Computed values

* SnV2 (I4/mmm, no. 139), -1% equibiaxial strain in (100): r2SCAN meta-GGA density of states within about 0.2 eV of the Fermi energy 0.626 states/eV per atom, Fermi velocity averaged over the Fermi surface 3.367 10⁵ m/s, strain-induced change in total energy 2.227 meV per atom, average in-plane normal stress (+ tensile, − compressive) -2.388 GPa
* ordered LaTe0.25Se0.75At (Cm, no. 8): rVV10 electron band mass 2.36 mₑ
* PNO (Cc, no. 9), -1.5% equibiaxial strain in (001): vdW-DF-C09 strain-induced change in total energy 0.964 meV per atom, average in-plane normal stress (+ tensile, − compressive) -0.946 GPa
* ordered MgBeS0.5Se1.5 (P3m1, no. 156): TM calculated lowest direct bandgap 3.160 eV
* PdIrLa2 (Amm2, no. 38): r2SCAN+D3(BJ) volume 24.1 Å3/atom
* Al2CaS4 (Cccm, no. 66): TPSS electron band mass 0.72 mₑ
* Zr3CN (R32): r2SCAN meta-GGA (remark: doubtful) room-temperature resistivity 125.8 μΩ-cm
* Ag2SrS2 (P-3m1, no. 164): r2SCAN meta-GGA Debye temperature ΘD from the average sound velocity 256.1 K
* MoTi4ZrN6 (P3m1, no. 156): PET-OMAD-S (machine-learned potential) frequency of the lowest Γ-point optical mode (negative values denote imaginary frequencies) 100.2 cm^-1
* ZrCdK2O4 (I-4, no. 82): MACE-MPA-0 (machine-learned potential) (remark: doubtful: it relaxed to a cell whose proportions differ from the given one's by over 8%) frequency of the lowest Γ-point optical mode (negative values denote imaginary frequencies) 75.46 cm^-1
* SC16 GaAs (Pa-3), +3% uniaxial strain along [001], other dimensions held: GFN1-xTB (tight binding) strain-induced change in total energy 5.875 meV per atom, longitudinal stress in uniaxial tension (+) or compression (−) 2.784 GPa
* ordered InSb0.5As0.5 (P-4m2, no. 115): PET-MAD-S 1.6+D3(BJ) (machine-learned potential) volume 31.1 Å3/atom
* AlIn5P4Sb2 (P3m1, no. 156): SevenNet-l3i5 (machine-learned potential) K0 50 GPa
* GaBr2I (P-1, no. 2), at 2 GPa: PET-MAD-S 1.6+D3(BJ) (machine-learned potential) volume 30.6 Å3/atom
* InAuNi2 (P4/mmm, no. 123): r2SCAN meta-GGA (remark: doubtful) density of states within about 0.2 eV of the Fermi energy 0.328 states/eV per atom, Fermi velocity averaged over the Fermi surface 3.487 10⁵ m/s
* K2ZnGeCl6 (R3), +3% biaxial strain in the (10-10) plane, other dimensions held: B3LYP calculated lowest direct bandgap 5.241 eV, strain-induced change in total energy 3.173 meV per atom, average in-plane normal stress (+ tensile, − compressive) 0.445 GPa
* PbSnMg2S2Se2 (Cm, no. 8), uniaxial strain ε = +2% along [001]: WC calculated lowest direct bandgap 1.242 eV
* Mg3BeSe2Te2 (Pmm2, no. 25): r2SCAN meta-GGA ε(0) 8.3
* Sn2Cu2Ca (C2/m, no. 12), using the SrCu2Sn2 cell parameters: HSEsol+SOC density of states within about 0.2 eV of the Fermi energy 0.291 states/eV per atom
* wurtzite BeO (P63mc, no. 186), +2% strain along [1-100], no Poisson relaxation: r2SCAN meta-GGA ε(0) 7.2 [expt.: unstrained BeO (P63mc): static permittivity 6.5 (ceramic, at 1 MHz)]
* In2Al5As4P3 (R3m), +0.5% biaxial strain in the (0001) plane: PBE0+SOC calculated lowest direct bandgap 2.459 eV
* RhCsS2 (Immm, no. 71): BEEF-vdW (remark: doubtful: it includes the strain energy of another functional's geometry) formation enthalpy -0.73 eV/atom
* MoZrS4 (Pm, no. 6), +3% equibiaxial strain in (001): GFN1-xTB (tight binding) (remark: doubtful: it relaxed to a cell whose proportions differ from the given one's by over 8%; without LO-TO splitting) maximum zone-center phonon frequency (no LO-TO splitting) 330 cm^-1
* Cr2Pt (Fd-3m): AM05 volume 12.3 Å3/atom